Computed values

tetragonal Ca2IrPd3Ga4 [P-4m2, No. 115], neutral interstitial iridium (Ir_{i}), 30-atom supercell, referenced to the pure elements / optB88-vdW (remark: doubtful: it includes the strain energy of another functional's geometry) / defect formation enthalpy ΔHf 1.31 eV
Ti2Se3 [R-3], neutral H interstitial, 30-atom cell, Ti-rich / r2SCAN / defect formation enthalpy ΔHf 0.86 eV
Pb4S2SeTe [R-3m], neutral Pb-on-Te antisite, 32-atom cell, from the pure elements / PBEsol / defect formation enthalpy ΔHf 2.31 eV
CrCoB [Fmmm], neutral B vacancy, 36-atom cell, from the pure elements / MACE-MPA-0 (machine-learned potential) / defect formation enthalpy ΔHf 1.77 eV
monoclinic MgCd2Te3 [P2_1, No. 4], neutral vacant cadmium site (Va_{Cd}) (site 1 of 2), 24-atom supercell, referenced to the pure elements / AM05 (remark: doubtful: it includes the strain energy of another functional's geometry) / defect formation enthalpy ΔHf 2.86 eV
NiCu [P63/mmc], neutral Cu-on-Ni antisite, 36-atom cell, Cu-rich / SevenNet-l3i5 (machine-learned potential) / defect formation enthalpy ΔHf 0.12 eV
monoclinic Pt7Ag5 [P2/m, No. 10], neutral platinum-on-silver antisite (Pt_{Ag}) (next to 8 Ag and 4 Pt), in the platinum-rich limit, using a cell of 24 atoms / PBEsol / defect formation enthalpy ΔHf 0.27 eV
IrZnGa4 [I4/mcm], neutral Ir vacancy, 24-atom cell, from the pure elements / MACE-MPA-0 (machine-learned potential) / defect formation enthalpy ΔHf 1.96 eV
AgCu8In3 [Cm], neutral In vacancy (next to 1 Ag, 12 Cu and 3 In), 36-atom cell, from the pure elements / r2SCAN / defect formation enthalpy ΔHf 1.06 eV
In3PAs2 [P21], neutral As vacancy (site 2 of 2), 24-atom cell, from the pure elements / r2SCAN+D3(BJ)-ATM / defect formation enthalpy ΔHf 2.76 eV
monoclinic PtSeTe [P2_1/m, No. 11], neutral platinum-on-selenium antisite (Pt_{Se}), 24-atom supercell, referenced to the pure elements / r2SCAN (remark: doubtful: it includes the strain energy of another functional's geometry) / defect formation enthalpy ΔHf 0.61 eV
orthorhombic RuRh3Al4 [Pmmm, No. 47], neutral vacant aluminum site (Va_{Al}) (next to 6 Al, 6 Rh and 2 Ru), 32-atom supercell, referenced to the pure elements / MACE-MPA-0 (machine-learned potential) / defect formation enthalpy ΔHf 3.45 eV
hexagonal MnPd3 [P6_3/mmc, No. 194], neutral vacant palladium site (Va_{Pd}), in the manganese-rich limit, using a cell of 24 atoms / r2SCAN / defect formation enthalpy ΔHf 0.90 eV
tetragonal NbAu2Zn3 [P4/mmm, No. 123], neutral vacant niobium site (Va_{Nb}), 24-atom supercell, referenced to the pure elements / PET-OMat-S (machine-learned potential) / defect formation enthalpy ΔHf 1.66 eV
tetragonal TaRu3Si2 [P4/mmm, No. 123], neutral carbon interstitial defect (C_{i}), 24-atom supercell, referenced to the pure elements / r2SCAN / defect formation enthalpy ΔHf -0.58 eV
cubic Ba2PtInO6 [Fm-3m, No. 225], neutral boron interstitial defect (B_{i}), 30-atom supercell, referenced to the pure elements / r2SCAN / defect formation enthalpy ΔHf -0.96 eV
monoclinic K2YBiS4 [P2/m, No. 10], neutral vacant potassium site (Va_{K}) (site 1 of 2), 32-atom supercell, referenced to the pure elements / PBEsol / defect formation enthalpy ΔHf 3.14 eV
tetragonal HfRu2FeC [P4/mmm, No. 123], neutral vacant iron site (Va_{Fe}), 30-atom supercell, referenced to the pure elements / PBEsol / defect formation enthalpy ΔHf 1.91 eV
triclinic MgCu3Zn9 [P-1, No. 2], neutral vacant zinc site (Va_{Zn}) (14-fold site), 26-atom supercell, referenced to the pure elements / r2SCAN / defect formation enthalpy ΔHf 0.46 eV
tetragonal TiIrCoAl [P4mm, No. 99], neutral vacant cobalt site (Va_{Co}), 32-atom supercell, referenced to the pure elements / HSE06 (remark: doubtful: it includes the strain energy of another functional's geometry) / defect formation enthalpy ΔHf -3.87 eV
trigonal InGa3N2As2 [P3m1, No. 156], neutral vacant arsenic site (Va_{As}) (next to 3 Ga and 1 In), 32-atom supercell, referenced to the pure elements / r2SCAN+D4 (remark: doubtful: it includes the strain energy of another functional's geometry) / defect formation enthalpy ΔHf 0.64 eV
FrNa2P [Pmmn], neutral Na interstitial, 32-atom cell, from the pure elements / PET-MAD-S 1.6 (machine-learned potential) / defect formation enthalpy ΔHf 1.19 eV
monoclinic Sn5Se4 [P2_1/c, No. 14], neutral interstitial selenium (Se_{i}), in the tin-rich limit, using a cell of 36 atoms / r2SCAN (remark: doubtful: it includes the strain energy of another functional's geometry) / defect formation enthalpy ΔHf 1.89 eV
tetragonal YFe2Ga2C [P4/mmm, No. 123], neutral carbon-on-gallium antisite (C_{Ga}), 24-atom supercell, referenced to the pure elements / r2SCAN (remark: doubtful: the cells may be in different spin or electronic states, so their differences needn't come from the stated change) / defect formation enthalpy ΔHf 1.33 eV